When (1-ethyl-1,4-cyclohexadiene)(ethylbenzene)ruthenium adsorbed on a full inhibitor layer of acetylacetone (enol) (bound by Hacac → C5H7O2* + ½ H2; 2.7 per nm²) on clean (111) facet of Cu (10 Pa gas pressure, 1.48 nm² cell) is calculated with transition-state theory on optB88-vdW//r²SCAN+rVV10 (remark: not checked against measurements; with estimated vibrations), the log10 of the equilibrium fractional coverage by the intact molecule, ignoring reactions (250 °C) is -6.8.

When (cyclopentadienyl)tris(dimethylamido)hafnium adsorbed on ruthenium (0001) surface with an ordered (2×2) oxygen adlayer in hcp hollows at 1/4 monolayer coverage (10 Pa gas pressure, 1.01 nm² cell) is calculated with transition-state theory on rev-vdW-DF2//r²SCAN+rVV10 (remark: not checked against measurements; crowded by its periodic images; the adsorbed molecule has a nearly broken bond), the log10 of the equilibrium fractional coverage by the intact molecule, ignoring reactions (250 °C) is -2.1.

When SiCl4 adsorbed on OH-terminated amorphous HfO2 (6.7 OH nm⁻²) (10 Pa gas pressure, 1.19 nm² cell) is calculated with transition-state theory on ωB97M-V//r²SCAN+rVV10 (remark: not checked against measurements; one patch of a glass that a learned potential made), the log10 of the equilibrium fractional coverage by the intact molecule, ignoring reactions (250 °C) is -0.5.

We ran transition-state theory on r²SCAN+rVV10 on HfCl4 adsorbed on a full inhibitor layer of aniline (bound by aniline → C6H6N* + ½ H2; 3.5 per nm²) on (110) face of tungsten with a half monolayer of atomic oxygen adsorbed in threefold hollow positions (2×1 periodicity) (10 Pa gas pressure, 1.70 nm² cell) (remark: not checked against measurements; with estimated vibrations) and found that its log10 of the equilibrium fractional coverage by the intact molecule, ignoring reactions (250 °C) is -9.1.

When bis(ethylcyclopentadienyl)ruthenium adsorbed on a full inhibitor layer of octylphosphonic acid (bound by OctPO3H2 + NH2* → PC8H18O3* + NH3; 4.3 per nm²) on amorphous Si3N4 film surface with NH2 and NH site densities of 4.3 and 4.3 nm⁻², respectively (10 Pa gas pressure, 1.16 nm² cell) is calculated with transition-state theory on r²SCAN+rVV10 (remark: not checked against measurements; one patch of a glass that a learned potential made; the slab has a lower form; with estimated vibrations), the log10 of the equilibrium fractional coverage by the intact molecule, ignoring reactions (250 °C) is -9.3.

When tricarbonyl(trimethylenemethane)ruthenium adsorbed on a full inhibitor layer of 3-hexyne (bound by hexyne + H* → C6H11*; 2.7 per nm²), less one molecule per cell, on amorphous WO3 slab with a surface OH density of 4.1 per nm², modeling the native oxide on tungsten (10 Pa gas pressure, 1.46 nm² cell) is calculated with transition-state theory on r²SCAN+rVV10 (remark: not checked against measurements; one patch of a glass that a learned potential made; with estimated vibrations), the log10 of the equilibrium fractional coverage by the intact molecule, ignoring reactions (250 °C) is -7.5.

We ran transition-state theory on optB88-vdW//r²SCAN+rVV10 on tetrakis(dimethylamido)hafnium adsorbed on a full inhibitor layer of pyridine (bound by pyridine → C5H4N* + ½ H2; 4.2 per nm²) on clean (111) facet of Pt (10 Pa gas pressure, 1.67 nm² cell) (remark: not checked against measurements; with estimated vibrations) and found that its log10 of the equilibrium fractional coverage by the intact molecule, ignoring reactions (250 °C) is -7.7.

When (cyclopentadienyl)indium adsorbed on a full inhibitor layer of butanethiol (bound by BuSH → C4H9S* + ½ H2; 5.9 per nm²) on bare Mo(110) (1.54 nm² cell, gas at 10 Pa) is calculated with transition-state theory on r²SCAN+rVV10 (remark: not checked against measurements; with estimated vibrations), the log10 of the equilibrium fractional coverage by the intact molecule, ignoring reactions (250 °C) is -10.2.

When tetrakis(dimethylamido)hafnium adsorbed on a full inhibitor layer of (dimethylamino)trimethylsilane (bound by SiMe3(NMe2) + H* → SiC3H9* + C2H7N; 2.8 per nm²) on hydroxylated wurtzite ZnO(0001), with 5.6 bridging OH per nm² (1.44 nm² cell, gas at 10 Pa) is calculated with transition-state theory on r²SCAN+rVV10 (remark: not checked against measurements; the polar slab has an unscreened field; with estimated vibrations), the log10 of the equilibrium fractional coverage by the intact molecule, ignoring reactions (250 °C) is -10.7.

We ran transition-state theory on ωB97M-V//r²SCAN+rVV10 on tricarbonyl(trimethylenemethane)ruthenium adsorbed on H-terminated 4H-SiC(0001) (one H per surface Si atom) (10 Pa gas pressure, 0.98 nm² cell) (remark: not checked against measurements; on the hexagonally stacked one of this polytype's two terraces) and found that its log10 of the equilibrium fractional coverage by the intact molecule, ignoring reactions (250 °C) is -9.6.

When HfCl4 adsorbed on a full inhibitor layer of pyridine (bound by pyridine → C5H4N* + H*; 2.0 per nm²), less one molecule per cell, on native oxide of molybdenum, modeled as amorphous MoO3 with 4.1 OH per nm² (10 Pa gas pressure, 1.46 nm² cell) is calculated with transition-state theory on optB88-vdW//r²SCAN+rVV10 (remark: not checked against measurements; a better pose may have been missed; one patch of a glass that a learned potential made; with estimated vibrations), the log10 of the equilibrium fractional coverage by the intact molecule, ignoring reactions (250 °C) is 0.0.

We ran transition-state theory on rev-vdW-DF2//r²SCAN+rVV10 on tetrakis(dimethylamido)hafnium adsorbed on a full inhibitor layer of (dimethylamino)trimethylsilane (bound by SiMe3(NMe2) + H* → SiC3H9* + C2H7N; 2.8 per nm²) on wurtzite CoO(0001) with 5.7 bridging OH per nm² (a model of cobalt's native oxide) (1.40 nm² cell, gas at 10 Pa) (remark: not checked against measurements; this method nearly closes the oxide's gap; with estimated vibrations) and found that its log10 of the equilibrium fractional coverage by the intact molecule, ignoring reactions (250 °C) is -11.1.

We ran transition-state theory on optB88-vdW//r²SCAN+rVV10 on bis(ethylcyclopentadienyl)ruthenium adsorbed on a full inhibitor layer of octylphosphonic acid (bound by OctPO3H2 → PC8H18O3* + ½ H2; 5.0 per nm²) on clean TiN(100) (10 Pa gas pressure, 1.78 nm² cell) (remark: not checked against measurements; its electronic state is in doubt; with estimated vibrations) and found that its log10 of the equilibrium fractional coverage by the intact molecule, ignoring reactions (250 °C) is -8.5.

When bis(ethylcyclopentadienyl)ruthenium adsorbed on a full inhibitor layer of acetic acid (bound by AcOH → C2H3O2* + ½ H2; 6.8 per nm²), less one molecule per cell, on clean (0001) facet of Co (10 Pa gas pressure, 1.47 nm² cell) is calculated with transition-state theory on rev-vdW-DF2//r²SCAN+rVV10 (remark: not checked against measurements; with estimated vibrations), the log10 of the equilibrium fractional coverage by the intact molecule, ignoring reactions (250 °C) is -9.5.

When HfCl4 adsorbed on a full inhibitor layer of aniline (bound by aniline → aniline*; 0.9 per nm²) on amorphous Al2O3 surface with 7.2 F atoms per nm² (10 Pa gas pressure, 1.11 nm² cell) is calculated with transition-state theory on ωB97M-V//r²SCAN+rVV10 (remark: not checked against measurements; one patch of a glass that a learned potential made; the slab has a lower form; with estimated vibrations), the log10 of the equilibrium fractional coverage by the intact molecule, ignoring reactions (250 °C) is -0.2.

We ran transition-state theory on rev-vdW-DF2//r²SCAN+rVV10 on tricarbonyl(trimethylenemethane)ruthenium adsorbed on a full inhibitor layer of phenol (bound by phenol + OH* → C6H5O* + H2O; 4.1 per nm²), less one molecule per cell, on OH-terminated amorphous SiO2 (4.1 OH nm⁻²) (10 Pa gas pressure, 1.45 nm² cell) (remark: not checked against measurements; one patch of a glass that a learned potential made; the slab has a lower form; with estimated vibrations) and found that its log10 of the equilibrium fractional coverage by the intact molecule, ignoring reactions (250 °C) is -9.2.

We ran transition-state theory on ωB97M-V//r²SCAN+rVV10 on H2 adsorbed on hydroxylated monoclinic ZrO2(-111), with 4.5 bridging OH per nm², carrying the product of Mo(PhEt)2 → Mo(PhEt)* + PhEt (1.33 nm² cell, gas at 10 Pa) (remark: not checked against measurements; the precursor's own reaction is doubtful) and found that its log10 of the equilibrium fractional coverage by the intact molecule, ignoring reactions (250 °C) is -7.7.

When H2 adsorbed on a-Ta2O5/O-MoO2(acac)* with 4.7 OH nm⁻², formed via O-H* + MoO2(acac)2 → O-MoO2(acac)* + Hacac (10 Pa gas pressure, 1.27 nm² cell) is calculated with transition-state theory on optB88-vdW//r²SCAN+rVV10 (remark: not checked against measurements; one patch of a glass that a learned potential made; the precursor's own reaction is doubtful; the reference surface relaxed to a lower form; the slab has a lower form), the log10 of the equilibrium fractional coverage by the intact molecule, ignoring reactions (250 °C) is -7.6.

When HfCl4 adsorbed on a full inhibitor layer of (dimethylamino)trimethylsilane (bound by SiMe3(NMe2) + H* → SiC3H9* + C2H7N; 3.3 per nm²), less one molecule per cell, on Si0.5Ge0.5(100), with OH on each dimer's Si and H on its Ge, on alternate sides of the row (1.22 nm² cell, gas at 10 Pa) is calculated with transition-state theory on ωB97M-V//r²SCAN+rVV10 (remark: not checked against measurements; one random arrangement of the alloy; with estimated vibrations), the log10 of the equilibrium fractional coverage by the intact molecule, ignoring reactions (250 °C) is -1.0.

When tetrakis(dimethylamido)hafnium adsorbed on a full inhibitor layer of ethanol (bound by EtOH → C2H5O* + ½ H2; 7.8 per nm²), less one molecule per cell, on bare c-TaN(100) (distorted) (10 Pa gas pressure, 1.54 nm² cell) is calculated with transition-state theory on rev-vdW-DF2//r²SCAN+rVV10 (remark: not checked against measurements; its electronic state is in doubt; the ideal slab's distortion is peculiar to this cell; with estimated vibrations), the log10 of the equilibrium fractional coverage by the intact molecule, ignoring reactions (250 °C) is -10.5.